{"formula": "Al3BN2P2(11-20)", "sg": "No. 156", "case": "thickness t = 4.9 Å", "xc": "GGA-PBEsol", "calculated minimum direct energy gap [eV]": 1.368}
{"formula": "CaLaCuTe3", "sg": "P21/m", "xc": "HSE", "calculated minimum direct energy gap [eV]": 1.138}
{"formula": "Mg2SSe(110)", "sg": "No. 122", "case": "thickness t = 6.1 Å", "xc": "r²SCAN", "calculated minimum direct energy gap [eV]": 3.388}
{"formula": "Sr2NH", "sg": "R-3m", "xc": "GW (G0W0@r²SCAN)", "calculated minimum direct energy gap [eV]": 2.578}